Simulation summary

crystal	system	theory	remark	initial-state Ga 1s core-level shift (CLS) from the mean Ga binding energy in the defect-free film [eV]	initial-state Ga 1s core-level binding energy shift relative to the same atom in the defect-free structure [eV]
amorphous-phase InGaZnO4	Ga atom (bonded to 4 O; 3.42 Å from the defect) at an O vacancy holding one H (charge +1; as H on metal; the missing O was bonded to 2 In and 1 Zn; nearest metals In at 2.1 Å, In at 2.1 Å, Zn at 2.3 Å, Ga at 2.9 Å and Zn at 3.1 Å)	r2SCAN meta-GGA	not checked against measurements; a learned potential made the glass; the structure isn't a minimum in HSE06; without the cell's charged background, about 0.2 eV higher per unit of positive charge; with the core hole its sign may differ	0.56	0.00